First-principles data

Compound & System & Method & Remark & Log10 of the prefactor of the reaction from the adsorbed state in s⁻¹ (250 °C) & Log10 of the rate constant of the reaction from the adsorbed state in s⁻¹ (250 °C) \\
\hline
methylated amorphous SiO$_{2}$ with 2.8 Si-CH$_{3}$/nm² and 1.4 OH/nm² (model of SiOCH) & reaction butanal → C4H8O(CH3)* (in which the surface's Si-C bond parts, with what it took from the surface in brackets), 1.45 nm² cell, gas at 10 Pa & transition-state theory on r2SCAN+rVV10 & this method missed its lab check on sticking probabilities; one patch of a glass that a learned potential made; the slab may have a lower form; with estimated vibrations & 12.2 & -13.4 \\
Ru(0001) (clean surface) & reaction [C4H9S]* + Ru(chd)(CO)3 → [C4H9S]Ru(chd)(CO)2* + CO (Ru(chd)(CO)3 = tricarbonyl(1,3-cyclohexadiene)ruthenium) at a full inhibitor layer of butanethiol (bound by BuSH → C4H9S* + ½ H2; 5.7 per nm²), less one molecule per cell,, 1.57 nm² cell, gas at 10 Pa & transition-state theory on r2SCAN+rVV10 & not checked against measurements; from a constrained structure, not a true saddle; the top may be a constrained point on the way into the layer; with estimated vibrations & 12.1 & -20.5 \\